amorphous mixed oxide of indium, gallium and zinc in the atomic proportions 1:1:2, Ga atom (bonded to 4 O; 3.53 Å from the defect) at interstitial H (charge -1; as a hydroxyl; nearest metals Zn at 2.6 Å, Zn at 2.6 Å, Ga at 2.6 Å, Ga at 2.6 Å and In at 2.9 Å) by LAK on r2SCAN geometries (remark: such values missed their lab check; a learned potential made the glass; metals trap two of the electrons, and in HSE06 such forms are almost never as stable as charge +1; includes a lasting rearrangement of the glass) → quadrupole coupling C_Q of ⁷¹Ga -7.0 MHz
w-GaN:Y with Y at 25% of cation sites, zero stress, one Ga36Y12N48 special quasirandom structure (SQS) by PBEsol (remark: not checked against measurements) → electromechanical coupling kt² 8.6 %
slab model of the tetragonal ZrO2 (110) surface (P42/nmc, free-standing, 4 cation layers), hkl relative to a 3.6 Å × 3.6 Å × 5.2 Å cell, unpassivated, symmetry enforced by r2SCAN+rVV10 (remark: not checked against measurements) → energy of the crystal that it was cut from relative to the bulk monoclinic (P21/c) phase 60.9 meV per cation
hydroxylated m-HfO2(-111) with terminal and bridging OH coverages of 2.3 and 2.3 nm⁻², respectively, etch step *Hf + *OH + HF(g) + NH3(g) → *Hf-F + H2O(g) + NH3(g) (HF turning OH into H2O, with NH3 as the proton's relay), in-plane supercell area: 1.31 nm2 by ωB97M-V//r2SCAN+rVV10 (remark: not checked against measurements) → co-adsorption energy of both molecules before reaction (negative if bound) -1.98 eV, reaction energy (from the separated reactants to the separated products) -0.53 eV, reaction energy (from the separated reactants to the adsorbed products, before desorption) -2.38 eV, desorption energy of both gaseous products 1.85 eV